PBEsol run on Co on the Si site at the (011) twin boundary in MnP-type NiSi, 3.01 solute atoms per nm² (remark: the solute's site lies off the boundary plane) finished: Co impurity moment = 1.61 Bohr magnetons
r2SCAN ΔSCF on r2SCAN+rVV10 geometries run on (101)-oriented α-cristobalite SiO2 with surface concentrations of 2.4 × 10¹⁴ OSi(CH3)3/cm² and 2.4 × 10¹⁴ OH/cm², N atom (in a molecule with no bond to the surface; bonded to H, C and N; donating an H bond to O) of intact adsorbed 1,2,4-triazole, coverage 0.61 per nm² (remark: its lab check passed, but had no case like this; one of several forms of this termination) finished: BE(N 1s) relative to E_vac of the surface prior to adsorption (single-line experimental calibration) = 406.25 eV
HSE06 run on β-gallia in C2/m, no. 12, Li_Ga–Zr_Ga center, charge +1, spin 1, on the Ga site with 4 O at a mean 1.84 Å and the Ga site with 6 O at a mean 2.00 Å, about C1 symmetry, nucleus: Li with 4 O at 1.82 to 1.95 Å, part of the defect, 1.95 Å from the atom with the most spin finished: ⁷Li isotropic hyperfine coupling constant = -3.14 MHz, anisotropic ⁷Li hyperfine constant b (A∥ = a + 2b) = -1.60 MHz, ⁷Li quadrupolar coupling constant CQ = 0.16 MHz, Voronoi atomic spin population ρ = -0.004 electrons, local s-channel spin population (PAW-sphere projection) = -0.001 electrons, spin-up minus spin-down p occupation in the atom's PAW sphere = -0.002 electrons
HSE06 ΔSCF run on HfO2/SiO2 on Si(001) (model 2), added F atom (bonded to 1 Si at 1.60 Å; 0.7 Å into the amorphous SiO2 from the Si/SiO2 interface at the channel's upper face) at a Si dangling bond (backed by two Si and one O) with added F (charge 0; 0.1 Å into the amorphous SiO2 from the Si/SiO2 interface at the channel's upper face) in a stack (remark: atoms' shifts narrowly missed their lab check; one small model of the interface) finished: Si-VBM-referenced F 1s binding energy Eb with single-line calibration to experiment = 685.46 eV
optB86b-vdW on r2SCAN geometries run on Mo3Al in Pm-3n, no. 223, Mg_Al, rich limits set by the pure elements or spontaneous vacancies, ignoring other compounds (remark: not checked against measurements) finished: solution energy of Mg under Mo-rich conditions, relative to bulk Mg = 0.87 eV, solution energy of Mg under Al-rich conditions, relative to bulk Mg = 1.78 eV
HISS run on a Ga dangling bond (backed by three N) with added S near the interface of SiO2 on the polar faces of GaN, 0.7 Å into the GaN from interface 1, the Ga face, (0001), of GaN against SiO2 (remark: one site in one model; the site was built around H, so may be tight; a lower structure may be missing; the passivant doesn't stay bonded at the defect; the defect moves or rebonds away from this site; its rebonding leaves an atom further out short of a bond; its depth differs with its charge; not checked against measurements) finished: energy cost of removing the bound S as a free atom with the Fermi energy at the valence band edge Ev of GaN = 3.40 eV
LAK on r2SCAN geometries run on a-In–Ga–Zn–O with cation ratio In:Ga:Zn = 1:4:1, Ga atom (bonded to 5 O; 2.38 Å from the defect) (the higher in coupling of 2 such) at interstitial H (charge +1; as a hydroxyl; nearest metals Ga at 2.4 Å, Ga at 2.4 Å, Zn at 2.4 Å, Ga at 2.8 Å and Zn at 3.1 Å) (remark: such values missed their lab check; a learned potential made the glass) finished: ⁷¹Ga quadrupole coupling constant (C_Q) = 16.3 MHz
rev-vdW-DF2 run on elementary step CH3CH2OH* ⟶ CH3CH2O* + H* on a Ru(0001) surface precovered with 2,4-dimethylpentadienyl (C7H11) at 1.3 nm⁻², 1.59 nm² cell, dmpd: 2,4-dimethylpentadienyl (remark: this method missed its lab check on clean surfaces' barriers) finished: activation energy from the adsorbed reactant = 0.59 eV, activation energy of the reverse reaction from the separately adsorbed products = 1.25 eV